Simulation summary

HSE06 on r2SCAN+rVV10 geometries run on rock-salt MgO supercell with 2 of its 16 Mg atoms replaced by Ca, one quasi-random structure, cell and atomic positions fully optimized (remark: not checked against measurements) finished: energy relative to 0.875 rock-salt MgO + 0.125 rock-salt CaO = 106.6 meV per formula unit